Simulation summary

crystal	space group	case	experimental value	theory	remark	surface energy [J/m²]
Al₂O₃ (112̄0)	No. 160	9.1 Å film	Al2O3 (phase not stated): mean surface energy 0.905 J/m² (face)	PBE	-	1.39
NiTeSe	P3m1	(11-20) surface, 5.5 Å film	-	MACE-MPA-0 (machine-learned potential)	-	0.53
Sn₆Ge₃PbSi₂ (1 0 0)	No. 5	13.3 Å film	-	PBE	-	0.71
NbAlO₄ (0 1 0)	No. 60	5.6 Å film	-	SevenNet-0 (machine-learned potential)	-	0.65
W₂Ti (0 0 1)	No. 12	9.0 Å film	-	LDA	doubtful: it includes the strain energy of another functional's geometry	3.14
anti-ThCr2Si2-type BiLa₂O₂ (1 0 1)	-	11.6 Å film	-	r2SCAN	doubtful: it includes the strain energy of another functional's geometry	0.83
HfTiS4	Cmmm	(010) surface, 16.8 Å film	-	PET-MAD-S 1.6 (machine-learned potential)	-	0.27
CuO (1 0 1)	No. 131	5.1 Å film	-	WC	doubtful: it includes the strain energy of another functional's geometry	0.67
AlGaNP (112̄0)	No. 156	7.1 Å film	-	PBE	-	0.37
Cu₃Ni₂ (101̄1)	No. 166	8.7 Å film	-	PBE	-	1.88
ReTaS₂Te₂ (1 1 0)	No. 44	5.1 Å film	-	PBE	doubtful: it includes the strain energy of another functional's geometry	0.48
ZrHfCN (112̄0)	No. 160	4.9 Å film	-	MACE-MPA-0 (machine-learned potential)	-	3.00
TiCuO₂ (112̄0)	No. 166	8.7 Å film	-	SevenNet-l3i5 (machine-learned potential)	-	0.92
RbLiS	P4/nmm	(100) surface, 10.9 Å film	-	PBEsol	-	0.42
Sn₂Co (1 0 1)	No. 140	8.3 Å film	-	MACE-MPA-0 (machine-learned potential)	-	0.79
alpha-NiS (101̄0)	No. 194	8.8 Å film	-	PET-OMat-S (machine-learned potential)	-	0.44
GeSiO₄ (0 1 0)	No. 14	8.7 Å film	-	r2SCAN	doubtful: it includes the strain energy of another functional's geometry	1.29
cuprite Cu₂O (1 1 1)	-	5.0 Å film	-	SevenNet-l3i5+D3(BJ) (machine-learned potential)	-	1.16
wurtzite ZnO (101̄0)	-	8.4 Å film	-	LDA+U	doubtful: it includes the strain energy of another functional's geometry	1.15
C49 TiSi₂ (0 0 1)	No. 63	8.9 Å film	-	SevenNet-0 (machine-learned potential)	-	1.35
AlCu₂Ag₂ (112̄0)	No. 160	7.0 Å film	-	r2SCAN	doubtful: it includes the strain energy of another functional's geometry	1.08
chalcopyrite InCuSe₂ (1 1 0)	No. 122	4.2 Å film	-	PET-MAD-S 1.6+D3(BJ) (machine-learned potential)	-	0.49
rutile VO2	P42/mnm	(100) surface, 4.6 Å film	-	SevenNet-0 (machine-learned potential)	-	0.65
Ni₃Fe₂Mn (1 1 0)	No. 47	8.1 Å film	-	PBEsol	-	2.45
Ti₃HfN₂ (0 1 0)	No. 38	10.4 Å film	-	rev-vdW-DF2	doubtful: it includes the strain energy of another functional's geometry	2.45
AlSc₂N₃ (101̄0)	No. 164	10.8 Å film	-	LDA	doubtful: it includes the strain energy of another functional's geometry	3.47
Sc2O3	P-3m1	(0001) surface, 11.1 Å film	-	PBEsol	-	0.61
AgCl (101̄0)	No. 186	10.9 Å film	-	rSCAN	doubtful: it includes the strain energy of another functional's geometry	0.07
CuPt-ordered AlGaAs₂ (112̄0)	No. 160	8.0 Å film	-	PET-OMAD-S (machine-learned potential)	-	0.70
GeSiCSn (112̄0)	No. 156	3.7 Å film	-	PET-OMat-S (machine-learned potential)	-	0.72
B2Te5	I4/m	(100) surface, 4.0 Å film	-	r2SCAN+D3(BJ)-ATM+SOC	doubtful: it includes the strain energy of another functional's geometry	0.42
BaFe2P2O8	P-1	(100) surface, 4.0 Å film	-	PBE	-	0.42